First-principles data

Q: What does r2SCAN+rVV10 give for Nb1 S4 Tl3 [I-43m, No. 217]?
A: The E_form is -0.77 eV atom⁻¹.

Q: What does r2SCAN+rVV10 give for Cd2 Cs2 Te3 [C2/c, No. 15]?
A: The ρ_calc is 5.10 g/cm³, the energy relative to competing phases is 37 meV/atom and the atomization energy per atom is 2.59 eV atom⁻¹.

Task: estimate the r2SCAN, for one domain at 0 K result for HfSnC6 [P63mc].
Answer: magnitude of the longitudinal piezoelectric coefficient d_33 along c 1.9 pC/N

Task: estimate the r²SCAN result for the (110) surface of AgCu2PSe4 [I-4].
Answer: surface energy γ 0.36 J/m^2

Task: estimate the r2SCAN+rVV10 result for NaAlSb4 [Pnma] (temperature: 300).
Answer: lattice thermal conductivity κ_L in the c direction at 300 K from the phonon BTE with the r2SCAN functional 0.49 W m⁻¹ K⁻¹

Q: What does r2SCAN's bands fitted to HSE06's (with spin-orbit coupling) give for Cu3 Hf1 Na1 Se4 [P-43m, No. 215] (temperature: 900, bands: hse06, carriers: electrons, doping: 19)?
A: The band gap used in the calculation (HSE06 with spin-orbit coupling) is 2.40 eV.

Q: What does r2SCAN+rVV10 give for As1 In2 P1 Sr1 [P-3m1, No. 164]?
A: The net magnetic moment μ is 0.00 μB per atom.

Task: estimate the anisotropic Eliashberg theory in r2SCAN result for C1 O1 Y3 [C2/m, No. 12] (spin-orbit: if heavy).
Answer: anisotropic Eliashberg T_c (r2SCAN, with any spin-orbit correction) 0.3 K

Q: What does strained cells' levels (r2SCAN, without spin-orbit coupling) give for Ba1 Ge1 Hg1 Se4 [Ama2, No. 40]?
A: The deformation potential constant for holes is 1.3 eV.

Q: What does r²SCAN give for RaBa2SrCe4As8 [C2/m]?
A: The net magnetic moment μ is 0.00 μB per atom.

Task: estimate the HSE06 result for O16 Pd1 Po7 [P-1, No. 2].
Answer: calculated bandgap 1.64 eV

Task: estimate the strained cells' stresses (r2SCAN+rVV10) result for Sc1 Se3 Si1 [R-3, No. 148] (temperature: 300, bands: hse06, carriers: electrons, doping: 19).
Answer: longitudinal modulus C_L as entered in AMSET 59 GPa

Task: estimate the r²SCAN result for C2 Nb1 Ta1 [R-3m, No. 166].
Answer: ρ_calc 11.06 g/cm³, energy relative to competing phases 18 meV/atom, atomization energy per atom 8.05 eV atom⁻¹ and DOS at the Fermi level 0.33 per eV per atom

Task: estimate the r2SCAN's bands fitted to HSE06's (with spin-orbit coupling) result for AgAu2NbTe4 [P-42m] (temperature: 900, bands: hse06, carriers: electrons, doping: 19).
Answer: band gap used in the calculation (HSE06 with spin-orbit coupling) 1.37 eV

Task: estimate the r2SCAN+rVV10 result for Ge3 N2 Sr4 [P21/m, No. 11].
Answer: ρ_calc 4.69 g/cm³, energy relative to competing phases 8 meV/atom, atomization energy per atom 4.11 eV atom⁻¹ and DOS at the Fermi level 0.19 per eV per atom

Task: estimate the G0W0@r2SCAN result for Ag1 Al1 Mg2 S4 [I-42m, No. 121].
Answer: calculated minimum direct G0W0 band gap without excitonic effects 4.33 eV

Q: What does r²SCAN give for Ca3 O7 Ti2 [Pbcn, No. 60]?
A: The ε_∞ is 4.79, the frequency of the lowest Γ-point optical mode is 61 1/cm, the highest zone-centre vibrational frequency including the LO shift is 817 1/cm and the average polar-mode frequency ⟨ω⟩ is 129 1/cm.

Task: estimate the r2SCAN+D4 result for Se2 Zr1 [R-3m, No. 166].
Answer: net magnetic moment μ 0.00 μB per atom

Task: estimate the r2SCAN+rVV10, without spin-orbit coupling, over all directions result for F5 In1 O1 Zn2 [Pmn21, No. 31].
Answer: electron effective mass 0.40 m_0

Q: What does r2SCAN+rVV10 give for the (10-11) surface of NaLiTe6 [P3m1]?
A: The surface energy γ is 0.30 J/m^2.

Q: What does a learned potential, quasi-harmonic to first order, on a structure that the potential relaxed and DFT didn't give for La3Cu3As4 [I-43d]?
A: The direction-averaged linear CTE at 300 K (MLIP) is 12.9 10⁻⁶/K, the mean linear thermal expansion coefficient from 300 to 1000 K predicted by a machine-learning potential is 13.2 10⁻⁶/K, the average Grüneisen parameter at 300 K from a machine-learning potential is 1.78, the thermal pressure coefficient αK_T at 300 K (MLIP) is 3.42 MPa/K, the axial thermal expansivity along a at T = 300 K using a machine-learned force field is 12.9 10⁻⁶/K and the α_b (300 K, MLIP) is 12.9 10⁻⁶/K.

Task: estimate the r²SCAN result for Cu1 P3 Sr1 [P212121, No. 19].
Answer: shear modulus G 42 GPa and E-modulus 104 GPa

Task: estimate the r2SCAN+rVV10 result for Sn1 Sr3 Te4(3 1 0) [Pm-3m, No. 221].
Answer: surface energy γ 0.50 J/m^2

Q: What does HSE06+D3 give for CsI2Cl [P63/mmc]?
A: The volume per atom is 37.3 Å³ per atom.

Q: What does r2SCAN+rVV10 give for As6 Cd7 Si1 [P213, No. 198]?
A: The net magnetic moment μ is 0.00 μB per atom.

Q: What does r²SCAN give for Al1 Ge2 P1 [R3m, No. 160]?
A: The volume per atom is 21.8 Å³ per atom.

Task: estimate the r2SCAN+rVV10 result for Ba4 Pt1 Te1 [R-3m, No. 166].
Answer: net magnetic moment μ 0.00 μB per atom

Task: estimate the r²SCAN result for Ba1 Mg1 Si1 Sr4 Te4 [P4/nmm, No. 129].
Answer: net magnetic moment μ 0.00 μB per atom

Q: What does r²SCAN give for Al2 Be1 Ge1 N4 [Pmn21, No. 31]?
A: The bulk elastic modulus is 206 GPa.

Task: estimate the r²SCAN result for Cd1 Cr1 Te2 [I-42d, No. 122].
Answer: ρ_calc 5.32 g/cm³, energy relative to competing phases 136 meV/atom, atomization energy per atom 2.62 eV atom⁻¹ and DOS at the Fermi level 0.41 per eV per atom

Task: estimate the r2SCAN+rVV10 result for Au2 Cu1 Ta1 Te4 [P-42m, No. 111].
Answer: shear modulus G 20 GPa and E-modulus 51 GPa

Task: estimate the r²SCAN result for Zn15Al4O20 [I-4].
Answer: volume per atom 11.9 Å³ per atom